Simulation summary

compound & space group & case & functional & remark & maximum zone-center phonon frequency (no LO-TO splitting) [1/cm] \\
\hline
TaAl & No. 123 & +2% uniaxial strain along [001], other dimensions held & PBE & without LO-TO splitting & 273 \\
Ba2ZrRuO6 & No. 123 & - & SevenNet-0 (machine-learned potential) & without LO-TO splitting & 621 \\
PtNiGeSi & No. 6 & - & PET-OMat-S (machine-learned potential) & without LO-TO splitting & 375 \\
Ba2OCl2 & No. 72 & - & r2SCAN & without LO-TO splitting & 421 \\